Computed values

| formula | space group | theory | electrons per atom (filled shells, Cs 5p) | band centre from the valence band top (filled shells, Cs 5p) [eV] | electrons per atom (filled shells, Rb 4p) | band centre from the valence band top (filled shells, Rb 4p) [eV] | electrons per atom (filled shells, Sb 5s) | band centre from the valence band top (filled shells, Sb 5s) [eV] |
|---|---|---|---|---|---|---|---|---|
| CsRb2SbI6 | R3 | r2SCAN+rVV10 | 6.0 | -7.50 | 6.0 | -10.06 | 2.0 | -7.81 |